Calculated properties

* RhSbSe4 in C2/m, monoclinic, ultrathin sheet, layer number N = 1: HSE06+D3 average nearest-neighbor distance 2.506 Å, thickness excluding van der Waals radii 2.986 Å, unit cell dimension a 3.709 Å, lattice parameter b 6.395 Å
* Ta7Ru6B8 (tantalum ruthenium boride) in P6/m, hexagonal, Ga_B defect (6-fold site), substituted fraction x = 1/16: r2SCAN+SOC density of electronic states g(E) within roughly 0.4 eV on either side of the Fermi level 0.408 states/eV per atom
* La2Zn5Sn in P21/m, neutral La interstitial, 32-atom cell: vdW-DF2 density of electronic states g(E) within roughly 0.4 eV on either side of the Fermi level 0.480 states/eV per atom
* TaW2MoAs6 (tantalum tungsten molybdenum arsenide) in Cm, monoclinic, W_As (q = 0) defect (next to 1 Mo and 3 W), 30 atoms/cell: r2SCAN density of electronic states g(E) within roughly 0.4 eV on either side of the Fermi level 0.410 states/eV per atom
* Ba-Pd-Li-Zn compound BaPdLiZn in R3m, rhombohedral: r2SCAN+D3(BJ)-ATM V/N 24.0 Å³/atom
* Ti-Ru-Ni-Al compound TiRuNiAl in F-43m, cubic, Cu_Ni defect, substituted fraction x = 1/8: mBEEF (remark: doubtful: it includes the strain energy of another functional's geometry) ΔE_sub 0.82 eV
* Fe-Ga-Sn compound Fe10Ga5Sn in Immm, orthorhombic: PBEsol V/N 12.3 Å³/atom
* La3Cr2N6 (lanthanum chromium nitride) in I4/mmm, tetragonal, (101) surface, 3.7 Å thick: HISS (remark: doubtful: this k-mesh is coarse for a metal) work function 3.54 eV